Calculated properties

When Fe(Ga) in beta-gallium oxide (Ga octahedral site, q=+1, 2 unpaired spins, no phonon scattering by free carriers, 1E20 cm-3) is calculated with PBEsol (partly with r²SCAN force constants) + T-matrix and Boltzmann transport (remark: the same calculation in r2SCAN missed its lab check on dopants that give free carriers; leaves out scattering by the defect's spin or reorientation; the change in the bonds probably reaches beyond the atoms calculated; sensitive to a small gap between the defect's levels), the mean phonon-defect scattering rate τ⁻¹ at 1.5 THz from the mass perturbation V_M alone is 0.019 ns⁻¹, the mean phonon-defect scattering rate τ⁻¹ at 2 THz from the mass perturbation V_M alone is 0.075 ns⁻¹, the mean phonon-defect scattering rate τ⁻¹ at 3 THz from the mass perturbation V_M alone is 0.33 ns⁻¹, the mean phonon-defect scattering rate τ⁻¹ at 4 THz from the mass perturbation V_M alone is 2.7 ns⁻¹ and the mean phonon-defect scattering rate τ⁻¹ at 6 THz from the mass perturbation V_M alone is 3.5 ns⁻¹.
When the decomposition of surface-bound N2H4 to surface-bound NH2NH and H on Ir(211) with 12.8 coadsorbed F atoms per nm² (cell cross-section 1.09 nm^2) is calculated with rev-vdW-DF2 (remark: not checked against measurements; the layer rearranges into a higher form than its reference, and a lower one may exist), the reaction energy relative to isolated adsorbed species, without coadsorbate interactions is 0.98 eV.
We ran r²SCAN on N(O)-Ti(Mg) in rock salt magnesium oxide (charge state 0, C_4v symmetry) and found that its bond length r(N–Ti) in the defect centre is 1.890 Å and its total magnetic moment (spin contribution) is 1 Bohr magnetons.
We ran G0W0@ωB97X-D3(BJ)//ωB97X-D3(BJ) on gaseous Ru(C2Me2)(CO)3 (name: (2-butyne)tricarbonylruthenium) (remark: not checked against measurements) and found that its ionization energy of occupied level 13, counted from the highest, degenerate levels grouped is 16.4 eV, its ionization energy of occupied level 14, counted from the highest, degenerate levels grouped is 18.8 eV, its ionization energy of occupied level 15, counted from the highest, degenerate levels grouped is 21.7 eV, its ionization energy of occupied level 16, counted from the highest, degenerate levels grouped is 23.6 eV, its ionization energy of occupied level 17, counted from the highest, degenerate levels grouped is 24.9 eV and its ionization energy of occupied level 18, counted from the highest, degenerate levels grouped is 34.5 eV.
When Ti on Hf's site next to a vacancy of O in HfO2 (space group Pca21) (charge -2, spin 1, on the O site with 4 Hf at a mean 2.18 Å, about C1 symmetry, nucleus: Ti with 6 O at 2.19 to 2.36 Å, part of the defect and with the most spin) is calculated with HSE06 (remark: not checked against measurements; the electron may be partly the host's own), the ⁴⁷Ti quadrupolar coupling constant is -26.9 MHz and the EFG asymmetry parameter η is 0.53.
When a single Os adatom at a B step (with a triangular microfacet) of Os(0001) is calculated with r²SCAN+rVV10, the step attachment energy at the ascending step edge, relative to the terrace (negative if bound to the step) is -0.720 eV.
When one F atom on free-standing graphene with a six-atom hole (one ring) whose 6 rim atoms each carry one F is calculated with RPBE-D3(0) on r²SCAN+rVV10 geometries (remark: barely checked against measurements), the binding energy E_b at the lowest-energy site (with respect to the isolated atom, positive for binding) is 2.40 eV, the deepest-site energy referenced to half the gas-phase F2 energy, negative if favorable is -1.42 eV and the energy of the deepest site relative to adsorption on the pristine sheet is -0.87 eV.
When an O atom (in C11H10Co2O5; bonded to C, and to Mo of the surface; one of 2 alike) of the adsorbed product of the step CCTBA → CO* + C11H10Co2O5* (CCTBA dissociates at its Co-C bond) on bare Mo(110) (coverage 0.89 per nm²) is calculated with RPBE ΔSCF on r²SCAN+rVV10 geometries (remark: not checked against measurements; the product may have lower forms), the ΔE_B(O 1s) + Φ(adsorbate-free surface), relative to gaseous Co2(CO)6(HC≡CtBu), O bonded to C is -3.96 eV.
We ran r²SCAN on a Zn atom (bonded to 5 O; to 4 O without the defect; 2.50 Å from the defect) at interstitial H (charge +1; as a hydroxyl; nearest metals Zn at 2.5 Å, Ga at 2.5 Å, Zn at 2.5 Å, Zn at 2.6 Å and Ga at 2.8 Å) in a-GaZnO (Ga:Zn = 1:1) (remark: such values missed their lab check; a learned potential made the glass; includes a lasting rearrangement of the glass) and found that its electric quadrupole interaction constant C_Q(⁶⁷Zn) is -14.9 MHz and its EFG asymmetry parameter η is 0.41.
We ran RPBE//rev-vdW-DF2 on W(C6H6)2* on Si-terminated t-WSi2(112) (remark: the same calculation in rev-vdW-DF2 missed its lab check) and found that its adsorption energy (negative values indicate binding) is 0.08 eV.
We ran r²SCAN on an O atom (bonded to 4 Zn; 3.89 Å from the defect) at interstitial H (charge -1; as H on metal; nearest metals Zn at 1.6 Å, Zn at 2.0 Å, Zn at 2.7 Å, Zn at 2.9 Å and Zn at 3.0 Å) in a-GaZnO (Ga:Zn = 1:2) (remark: such values missed their lab check; a learned potential made the glass; usually not the lowest form at this charge; includes a lasting rearrangement of the glass) and found that its ¹⁷O QCC (C_Q) is 1.16 MHz and its EFG asymmetry parameter η is 0.54.
When the reaction 2 NiCp2(g) + 3 Al(CH3)3(g) + 13/2 H2(g) → Ni2Al3(s) + 4 CpH(g) + 9 CH4(g) is calculated with CCSD(T) with measured sublimation enthalpies and rev-vdW-DF2's formation energy of the solid, the Δ_rH(298 K) is -8.62 eV.
We ran r²SCAN+rVV10 on the reaction O-H* + Zr(OMe)4 → O-Zr(OMe)3* + MeOH (first ligand exchange) on hydroxylated α-Al2O3(0001) surface bearing 15.3 bridging OH per nm² (slab area 1.37 nm² per cell) and found that its final length of the Zr-O bond formed in the reaction is 2.06 Å.
When Al on Zr's site next to Cl on O's site in monoclinic ZrO2 (space group P21/c) (charge -1, spin 1/2, on the O site with 3 Zr at a mean 2.09 Å, about C1 symmetry, nucleus: Zr with 7 O at 2.03 to 2.33 Å, 3.96 Å from the atom with the most spin) is calculated with r²SCAN on HSE06 geometries, the site spin magnetisation (Voronoi-cell integration) is 0.029 electrons.
We ran LAK on r²SCAN geometries on a Ga atom (bonded to 5 O; 3.10 Å from the defect) at an O vacancy with one H 3.0 Å away (charge -1; as H on metal; the missing O was bonded to 3 Ga; the metals nearest to the vacant site are Ga at 1.4 Å, Ga at 1.7 Å, Ga at 2.2 Å, Ga at 3.5 Å and Ga at 3.5 Å) in a-InGaO (In:Ga = 1:5) (remark: such values missed their lab check; a learned potential made the glass; metals trap two of the electrons, and in HSE06 such forms are almost never as stable as charge +1; includes a lasting rearrangement of the glass) and found that its nuclear quadrupole coupling constant C_Q of ⁷¹Ga is 9.0 MHz.
We ran optB88-vdW//rev-vdW-DF2 on the dissociation of adsorbed H2O into adsorbed OH and H on the Al/Ru-terminated RuAl(110) surface (remark: the same calculation in rev-vdW-DF2 missed its lab check) and found that its transition-state energy relative to the adsorbed reactant is 0.55 eV and its energy of the activated complex relative to the reactant in the gas phase is 0.02 eV.
We ran r²SCAN on an O atom (bonded to 2 In and 2 Zn; 2.78 Å from the defect) at an O vacancy with one H 2.3 Å away (charge -1; as H on metal; the missing O was bonded to 1 In and 2 Ga; the metals nearest to the vacant site are Ga at 1.5 Å, Zn at 1.6 Å, Zn at 2.3 Å, Ga at 2.5 Å and Ga at 3.0 Å) in InGaZnO4 (amorphous) (remark: not checked against measurements; a learned potential made the glass; metals trap two of the electrons, and in HSE06 such forms are almost never as stable as charge +1; without the cell's charged background, about 0.2 eV higher per unit of positive charge; with the core hole its sign may differ) and found that its initial-state O 1s core-level shift (CLS) from the mean O binding energy in the defect-free film is -0.32 eV and its O 1s BE shift (initial state only, same atom, defective minus pristine) is -0.40 eV.
When platinum dialuminide (space group Fm-3m, #225) (fluorite structure, (111)[1-10] shear, other stress components relaxed) is calculated with r²SCAN (remark: past the first instability in r2SCAN), the minimum acoustic wave modulus ρv_min² (10.5% shear strain) is 7.5 GPa.
When Ni(i) in zircon (ZrSiO4) is calculated with r²SCAN, the Bader charge on Ni for defect charge state q = +3 is 1.38 e, the Bader charge on Ni for defect charge state q = +2 is 1.21 e, the Bader charge on Ni for defect charge state q = +1 is 0.74 e, the Bader charge on Ni for defect charge state q = 0 is 0.25 e and the Bader charge on Ni for defect charge state q = -2 is -0.50 e.
We ran r²SCAN+rVV10 on W(CO)6 on clean Pd(111) (not dissociated, surface concentration 0.95E14 cm-2) (remark: at best metastable, as a reacted form is lower in r2SCAN+rVV10) and found that its shortest bond from adsorbate W to surface Pd is 2.82 Å, its shortest bond from adsorbate O to surface Pd is 2.29 Å, its shortest bond from adsorbate C to surface Pd is 1.97 Å, its largest change in tungsten-carbon bond length on adsorption is 0.265 Å and its largest change in carbon-oxygen bond length on adsorption is 0.070 Å.
We ran HSE06-D3(BJ)//r²SCAN+rVV10 with a ωB97M-V cluster correction on the etch step (*O)SiCl3 + HCl(g) → *OH + SiCl4(g) (HCl breaking the last Si-O back bond; once the site has reacted with 2 HCl) on α-cristobalite SiO2(101) with 4.9 Cl per nm² (1.63 nm² cell) (remark: r2SCAN+rVV10 missed its lab check on barriers) and found that its activation barrier relative to the adsorbed reactants is 1.57 eV, its energy of the transition state with respect to the infinitely separated reactants is 1.34 eV, its transition-state energy relative to the adsorbed products is 1.24 eV and its overall barrier height (greatest energy of any state above any preceding one, desorption steps included) is 1.57 eV.
We ran HSE06 ΔSCF on r²SCAN geometries on Mg on Al's site next to Zr on Al's site in wurtzite AlN (space group P63mc) (charge 0, atom: Mg with 4 N at 1.99 to 2.07 Å, part of the defect) (remark: such values missed their lab check, which had only other elements; the frozen core may make Mg's shifts 10 to 20% too large) and found that its Mg 2p core-level shift with respect to Mg_Al in the -1 charge state is 0.60 eV.
We ran r²SCAN+rVV10 on the band of the scissor of CH2 bonded to C and N (mixed with the antisymmetric deformation of CH3 bonded to N; one mode per cell) at the reacting site after the step Ge-H* + Hf(NEtMe)4 → Ge-NEtMe* + HfH(NEtMe)3 on H–Ge(100)(2×1) with one Ge–H bond per dimer atom (supercell cross-section 1.3 nm²) (remark: the product may have lower forms) and found that its band composition (share of the assigned motion) is 54 %.
When the transition state of the gas-phase protolysis GeCl2F2 + HF → GeClF3 + HCl (singlet path) is calculated with ωB97X-D3(BJ), the imaginary frequency ν‡ (absolute value) is 533 cm^-1 and the Hirshfeld partial charge summed over the first reactant's atoms is -0.04 e.